Relaxed structures from a DFT study of a Si vacancy near the interface of SiO2 on Si(111)

They can include metastable forms and reference structures, such as a clean host or a free molecule. Learned potentials proposed many of the starting structures, and made any amorphous part.

A periodic cell (H12O170Si363, charge -2), relaxed in HSE06:
545
Lattice="11.5491 13.3358 0 -11.5491 13.3358 0 -0.2515 0.7446 30.4363" pbc="T T T"
Si -1.858 16.628 0.504
Si -1.996 3.646 0.573
Si -0.095 0.281 0.708
Si 0.031 6.989 0.748
Si -5.959 10.312 0.694
Si 5.632 10.309 0.723
Si -1.904 10.511 0.701
Si -3.939 13.54 0.686
Si 7.636 13.538 0.671
Si 0.021 20.131 0.748
Si -1.952 23.557 0.698
Si 1.841 23.572 0.74
Si 1.958 3.48 0.766
Si 3.737 7.015 0.752
Si 1.803 10.545 0.789
Si -7.77 13.725 0.808
Si 3.813 13.723 0.824
Si 1.824 16.51 0.753
Si -5.882 16.954 0.85
Si 3.691 20.148 0.755
Si -3.915 6.926 0.871
Si -0.064 14.866 0.922
Si 5.681 16.951 0.859
Si -3.875 20.074 0.864
Si -3.897 9.272 1.34
Si 7.617 9.088 1.36
Si -9.695 12.498 1.44
Si -1.837 12.813 1.446
Si -3.914 15.796 1.4
Si 7.66 15.808 1.407
Si -1.887 18.909 1.444
Si -0.083 2.515 1.451
Si -1.925 5.847 1.488
Si 1.892 5.766 1.487
Si -7.81 9.076 1.498
Si -0.048 9.259 1.485
Si 3.689 9.263 1.519
Si -5.883 12.505 1.5
Si 5.708 12.51 1.514
Si 9.564 12.452 1.479
Si 1.725 12.855 1.485
Si 1.837 18.86 1.493
Si -0.056 22.397 1.494
Si -5.906 19.181 1.585
Si 5.682 19.175 1.593
Si -7.732 15.845 1.77
Si 3.831 15.836 1.776
Si -0.055 15.674 3.569
Si -3.928 9.174 3.742
Si -0.07 2.492 3.827
Si -1.957 5.814 3.842
Si -7.78 9.118 3.848
Si 7.639 9.123 3.757
Si -0.065 9.181 3.834
Si -9.697 12.482 3.814
Si -2.006 12.507 3.779
Si 1.884 12.533 3.816
Si 9.56 12.466 3.834
Si -3.878 15.78 3.785
Si 7.654 15.802 3.795
Si 1.847 19.045 3.844
Si -1.929 19.059 3.803
Si -0.066 22.44 3.841
Si 1.877 5.79 3.851
Si 3.78 9.165 3.863
Si -5.855 12.483 3.854
Si 5.71 12.482 3.866
Si -5.853 19.149 3.915
Si 5.684 19.149 3.921
Si -7.749 15.817 4.057
Si 3.786 15.792 4.062
Si -3.898 4.697 4.595
Si -0.051 4.701 4.643
Si 1.851 8.034 4.605
Si -5.825 8.055 4.619
Si -2.002 8.061 4.581
Si 5.714 8.052 4.623
Si 7.637 11.339 4.598
Si -7.781 11.358 4.617
Si -3.905 11.374 4.588
Si -0.063 11.418 4.583
Si 3.769 11.388 4.64
Si -1.943 14.703 4.605
Si 9.566 14.695 4.612
Si -0.054 17.863 4.564
Si -3.896 18.007 4.583
Si -1.997 21.31 4.571
Si 1.853 21.299 4.596
Si -0.063 24.681 4.601
Si 3.782 4.721 4.723
Si -9.716 14.688 4.658
Si -5.79 14.691 4.668
Si 1.799 14.704 4.686
Si 5.752 14.691 4.676
Si 3.78 18.03 4.72
Si -0.072 11.381 6.944
Si -3.902 18.026 6.944
Si -0.06 17.984 6.93
Si -1.995 21.341 6.946
Si -3.904 4.702 6.955
Si -0.059 4.701 6.991
Si 3.784 4.71 7.048
Si -5.832 8.049 6.976
Si -2 8.045 6.954
Si 1.857 8.031 6.959
Si 5.717 8.047 6.981
Si 7.641 11.343 6.961
Si -7.778 11.359 6.98
Si -3.915 11.361 6.95
Si 3.782 11.373 6.995
Si -9.712 14.684 7.014
Si -5.818 14.684 7.01
Si -1.99 14.698 6.959
Si 1.842 14.692 7.026
Si 5.738 14.684 7.017
Si 9.559 14.694 6.973
Si 3.783 18.036 7.045
Si 1.856 21.336 6.95
Si -0.071 24.689 6.96
Si -1.99 3.588 7.747
Si -0.068 6.934 7.749
Si 1.84 10.255 7.74
Si -1.988 16.914 7.745
Si -0.065 20.217 7.721
Si -1.986 23.566 7.749
Si 1.844 23.561 7.737
Si -0.086 0.23 7.78
Si 1.854 3.582 7.783
Si -3.915 6.926 7.759
Si 3.785 6.941 7.77
Si -5.836 10.267 7.763
Si -1.986 10.265 7.752
Si 5.711 10.263 7.773
Si -7.765 13.584 7.776
Si -3.896 13.571 7.765
Si -0.087 13.581 7.788
Si 3.787 13.593 7.788
Si 7.652 13.56 7.77
Si -5.818 16.921 7.753
Si 1.851 16.915 7.79
Si 5.733 16.922 7.757
Si -3.919 20.246 7.758
Si 3.791 20.266 7.767
Si -1.993 3.595 10.096
Si 1.855 3.587 10.128
Si -3.92 6.928 10.126
Si -0.059 6.931 10.109
Si 3.785 6.929 10.116
Si 1.833 10.24 10.094
Si -5.842 10.264 10.12
Si -1.99 10.263 10.119
Si 5.712 10.261 10.128
Si -7.77 13.589 10.142
Si -3.915 13.57 10.113
Si -0.095 13.575 10.14
Si 3.786 13.593 10.15
Si 7.639 13.565 10.119
Si 11.456 13.57 10.137
Si -5.814 16.923 10.097
Si -1.993 16.929 10.092
Si 1.854 16.925 10.132
Si 5.737 16.923 10.1
Si -0.057 20.247 10.088
Si -3.92 20.256 10.126
Si 3.786 20.26 10.113
Si -1.988 23.583 10.118
Si 1.834 23.564 10.092
Si -0.084 2.474 10.879
Si -1.98 5.823 10.879
Si 1.867 5.813 10.906
Si -7.776 9.148 10.87
Si -0.083 9.138 10.937
Si -3.909 9.159 10.907
Si 3.77 9.153 10.874
Si -9.707 12.446 10.875
Si -5.837 12.478 10.928
Si 1.843 12.455 10.879
Si 5.714 12.476 10.934
Si -7.744 15.841 10.88
Si -3.897 15.793 10.878
Si -0.085 15.812 10.883
Si 3.806 15.844 10.884
Si 7.652 15.792 10.88
Si -5.852 19.134 10.903
Si 1.868 19.146 10.907
Si 5.7 19.135 10.902
Si -1.978 19.152 10.879
Si -3.91 22.486 10.911
Si -0.081 22.455 10.926
Si -2.018 12.472 10.957
Si 9.535 12.46 10.953
Si -0.081 2.481 13.22
Si -1.966 5.83 13.227
Si 3.761 9.151 13.214
Si -9.72 12.435 13.219
Si 1.831 12.439 13.221
Si -3.887 15.792 13.225
Si -0.083 15.817 13.223
Si 7.663 15.791 13.226
Si -7.733 15.872 13.227
Si 3.819 15.873 13.228
Si -1.963 19.161 13.227
Si 3.762 22.484 13.209
Si 1.877 5.814 13.268
Si -0.1 9.128 13.314
Si -3.909 9.163 13.268
Si -5.844 12.482 13.292
Si -2.047 12.482 13.328
Si 5.706 12.481 13.298
Si 9.506 12.476 13.325
Si -5.861 19.126 13.263
Si 1.878 19.148 13.268
Si 5.69 19.126 13.262
Si -3.909 22.494 13.272
Si -0.099 22.455 13.307
Si -9.662 14.699 13.832
Si 1.888 14.703 13.831
Si -3.883 4.69 13.929
Si -5.852 8.039 13.938
Si 5.695 8.039 13.943
Si -3.884 18.027 13.926
Si -0.052 4.699 14.017
Si 1.866 8.034 14.049
Si -7.781 11.353 14.014
Si 3.766 11.356 14.024
Si -5.832 14.736 14.015
Si 5.718 14.735 14.019
Si -0.049 18.031 14.023
Si 1.868 21.366 14.046
Si -2.036 8.012 14.13
Si -0.119 11.368 14.058
Si -1.976 14.719 14.111
Si 9.575 14.716 14.103
Si -2.035 21.341 14.127
Si -0.118 24.695 14.059
Si -3.959 11.35 14.178
Si 7.591 11.347 14.178
Si -7.779 18.059 14.178
Si 3.772 18.06 14.175
Si -9.625 14.679 16.114
Si 1.924 14.68 16.112
Si -3.862 17.995 16.239
Si 7.69 17.995 16.243
Si -5.86 8.04 16.253
Si 5.687 8.04 16.26
Si -0.022 4.712 16.365
Si 1.874 8.042 16.404
Si -7.816 11.343 16.358
Si 3.728 11.347 16.37
Si -0.183 11.365 16.413
Si 5.712 14.75 16.362
Si -5.838 14.75 16.357
Si -0.016 18.039 16.372
Si 1.877 21.374 16.4
Si -0.182 24.692 16.418
Si -2.076 7.952 16.529
Si -1.95 14.745 16.504
Si 9.603 14.743 16.493
Si -2.075 21.279 16.523
Si -4.008 11.33 16.597
Si 7.54 11.329 16.596
Si -7.782 18.071 16.628
Si 3.77 18.07 16.62
Si -7.753 13.583 17.019
Si 3.793 13.589 17.028
Si 1.812 3.447 17.148
Si 1.754 10.281 17.098
Si -11.485 13.62 17.051
Si 0.066 13.624 17.055
Si 1.763 23.613 17.091
Si -1.934 3.679 17.23
Si -4.101 6.792 17.151
Si -0.042 6.928 17.169
Si -3.945 13.641 17.161
Si 7.611 13.641 17.157
Si 1.824 16.777 17.154
Si -5.751 16.981 17.155
Si -1.938 17.019 17.232
Si 5.798 16.983 17.154
Si -4.103 20.125 17.153
Si -0.039 20.258 17.162
Si 3.846 7.058 17.307
Si -5.996 10.155 17.262
Si -2.062 10.175 17.311
Si 5.549 10.158 17.266
Si 3.851 20.39 17.3
Si -2.07 23.499 17.305
H -7.808 13.617 18.498
H 3.73 13.637 18.507
O -11.017 13.79 18.634
O 0.547 13.785 18.633
O 1.514 2.987 18.724
O -4.64 6.473 18.702
O 1.615 10.325 18.729
O 1.565 16.303 18.733
O -4.639 19.801 18.705
O 1.654 23.657 18.723
O -4.14 13.853 18.785
O 7.434 13.862 18.781
O -5.408 17.216 18.762
O 6.129 17.224 18.763
O -1.82 3.912 18.869
O 4.125 7.461 18.91
O -6.308 9.854 18.876
O 5.232 9.863 18.88
O -1.828 17.262 18.87
O 4.135 20.786 18.903
O -1.996 9.991 18.963
O -2.027 23.295 18.955
Si 0.168 6.832 19.5
Si -10.364 14.961 19.541
Si 0.16 20.171 19.491
Si 1.192 14.952 19.551
Si 6.559 18.519 19.648
Si -4.99 18.512 19.65
Si -7.009 8.734 19.846
Si 4.521 8.749 19.85
H 1.219 5.861 19.879
H 1.193 19.188 19.89
O -1.287 6.269 20.041
O -1.307 19.631 20.024
O 0.591 8.297 20.111
O -3.596 11.68 20.11
O 7.969 11.687 20.105
O 0.601 21.636 20.088
Si 1.616 22.907 20.143
Si -2.026 4.823 20.204
Si 1.59 9.583 20.153
Si -3.536 13.287 20.153
Si 8.007 13.293 20.16
Si -2.028 18.176 20.203
O -2.018 13.78 20.322
O -9.022 14.425 20.261
O 2.49 14.38 20.323
Si -2.648 10.403 20.383
O 9.512 13.807 20.375
Si -2.661 23.726 20.377
O -3.618 4.915 20.452
O 3.122 9.218 20.511
O -3.621 18.251 20.466
O 3.144 22.536 20.514
O 0.118 1.895 20.716
O 0.093 15.259 20.687
O -6.245 18.713 20.667
O 5.319 18.726 20.68
O -3.552 9.245 21.044
O -6.009 8.499 21.121
O 5.508 8.524 21.135
O -3.586 22.597 21.058
O 1.089 10.659 21.239
O 1.111 23.986 21.223
O -4.348 13.839 21.397
O 7.136 13.818 21.374
Si -0.936 14.249 21.417
Si 10.63 14.231 21.448
O -1.5 24.05 21.429
O -1.422 4.154 21.523
O -1.511 10.754 21.455
O -6.792 14.708 21.529
O -1.386 17.526 21.514
O 4.697 14.688 21.605
Si -8.386 14.792 21.691
Si 3.102 14.777 21.758
O -0.164 12.937 21.946
O -0.169 26.231 21.946
Si -4.827 9.159 22.04
Si -0.13 11.326 22.043
Si -0.126 24.62 22.025
Si 6.689 9.183 22.054
O -8.825 16.29 22.128
O 2.679 16.296 22.135
Si -6.386 18.855 22.276
Si 5.195 18.868 22.289
Si -5.527 14.217 22.389
Si 6.004 14.222 22.408
O 1.351 6.807 22.597
O -5.238 10.618 22.6
O 6.287 10.643 22.625
O -1.587 15.139 22.607
O 1.42 20.298 22.578
O -4.901 6.098 22.684
O 3.906 6.446 22.746
O 10.022 15.122 22.663
O -4.949 19.453 22.675
O -8.904 13.771 22.842
O 3.954 19.81 22.766
Si -1.108 3.35 22.873
O 2.551 13.805 22.94
Si -1.14 16.689 22.861
H 0.585 7.237 22.976
H 0.655 20.723 22.965
O -6.462 17.449 23.067
O 5.106 17.467 23.087
O 0.437 3.425 23.225
O -5.958 12.969 23.282
O 5.611 12.999 23.35
O 6.596 15.377 23.347
O 0.393 16.703 23.274
O -4.418 8.404 23.432
O -4.989 15.35 23.382
O -4.466 21.756 23.444
Si 1.997 3.385 23.517
Si 1.962 16.745 23.522
Si 2.526 6.345 23.614
O 0.006 10.914 23.582
Si 2.55 19.737 23.595
O 0.002 24.16 23.553
Si -5.507 11.557 23.883
Si 6.045 11.573 23.922
Si -4.498 6.899 24.013
O 2.373 18.199 23.998
Si -4.552 20.245 24.009
O -1.821 4.032 24.134
O 2.439 4.808 24.071
Si -5.589 16.623 24.145
Si 6.005 16.636 24.14
O -1.889 17.378 24.092
Si -9.275 14.035 24.405
Si 2.264 14.113 24.521
O -3.098 6.338 24.632
O -9.195 15.625 24.647
O -3.149 19.684 24.612
O -10.794 13.597 24.67
O 2.388 15.711 24.685
O -6.741 11.044 24.778
O 4.81 11.081 24.829
O -4.357 17.428 24.759
O 7.254 17.413 24.767
O -4.223 11.733 24.862
O 7.348 11.729 24.882
H 9.865 13.109 24.91
O 0.766 13.717 24.934
O 2.294 24.208 24.942
O 2.34 7.159 25.007
Si 0.71 10.654 25.001
O 2.282 10.987 24.989
Si -2.937 18.117 25.042
O 2.375 20.499 25.02
Si 0.715 23.913 24.971
Si -2.881 4.772 25.07
O -5.774 19.988 25.058
O 5.835 19.98 25.067
H -1.667 13.313 25.198
O 0.604 9.08 25.293
O -8.242 13.235 25.35
O 0.578 22.354 25.312
O 3.357 13.315 25.403
O -6.534 16.206 25.381
O 5.073 16.217 25.38
Si -8.005 11.649 25.58
Si 3.557 11.723 25.626
Si -0.424 26.408 25.649
Si -0.401 13.14 25.91
O 0.016 24.889 26.049
Si 1.462 7.975 26.095
O -0.013 11.569 26.11
Si 1.459 21.261 26.112
Si -4.048 11.939 26.466
Si 7.564 11.963 26.476
O -2.448 4.649 26.62
O -2.519 17.995 26.588
Si -5.826 19.634 26.646
Si 5.765 19.642 26.656
O -2.635 11.303 26.923
O 8.954 11.264 26.923
O -4.145 13.492 26.87
O 7.572 13.53 26.857
Si -6.449 16.613 26.947
Si 5.168 16.62 26.945
O 0.327 7.188 26.961
O 11 13.984 26.96
O -5.754 18.073 27.022
O 5.879 18.079 27.033
O 0.328 20.444 26.955
O -4.514 7.123 27.186
O 2.476 8.612 27.181
O -5.211 11.148 27.227
O -7.792 11.419 27.167
O 3.781 11.486 27.21
O -4.52 20.397 27.157
O 2.451 21.894 27.22
O 4.353 6.816 27.289
O 6.376 11.266 27.278
O -0.474 13.857 27.349
O 4.371 20.132 27.264
O -0.594 16.512 27.56
O -7.899 16.675 27.625
O 3.731 16.677 27.628
O -5.602 15.509 27.741
O 6.006 15.487 27.711
O -3.019 15.668 27.665
O -0.575 3.177 27.801
O -0.918 9.422 27.833
O 8.561 15.727 27.817
Si -2.117 16.993 27.805
O -0.913 22.675 27.817
Si -2.094 3.717 27.904
O -9.955 15.128 27.94
O 1.642 15.183 27.925
Si 3.757 8.108 28.032
O 4.892 9.244 28.005
Si -6.552 10.802 28.018
Si 5.032 10.847 28.026
Si -4.239 14.681 27.963
Si 7.366 14.681 27.974
Si -0.002 1.681 28.059
O -2.082 7.096 28.092
Si -0.645 7.835 28.095
O -6.714 9.204 28.108
O -2.085 20.359 28.093
Si -0.644 21.084 28.094
Si 3.733 21.372 28.061
Si -2.226 23.579 28.122
Si -2.227 10.332 28.151
Si 0.051 15.15 28.179
Si -3.57 7.68 28.338
Si -3.576 20.942 28.313
O -3.468 22.553 28.292
O -3.454 9.288 28.36
Si -8.841 15.988 28.731
Si 2.786 15.983 28.731
O -2.302 4.436 29.341
O -2.314 17.62 29.282
O -0.44 1.105 29.498
O 0.008 7.645 29.548
O 3.376 7.739 29.54
O -2.044 11.213 29.478
O 5.112 11.328 29.547
O -6.469 11.363 29.517
O -4.207 14.116 29.465
O 7.356 14.076 29.463
O 0.011 20.899 29.545
O 3.348 20.917 29.543
O -2.058 24.414 29.487
O 1.997 3.827 29.61
O -8.029 14.921 29.645
O 3.585 14.903 29.646
O 2.107 17.17 29.602
O -4.252 7.24 29.712
H 1.583 11.185 29.735
O -0.33 15.061 29.733
O -4.266 20.512 29.685
H 1.597 24.291 29.684
H -6.312 17.709 29.807
H 5.287 17.71 29.813
